Calculated properties

With PBE, we obtain for a Pb substitutional on Tl in CsTlClBr (P4mm) (1 in 8) a unit-cell parameter a of 4.849 angstrom, a lattice parameter c of 7.262 angstrom and a per-atom volume change ΔV/V0 of -0.935 %.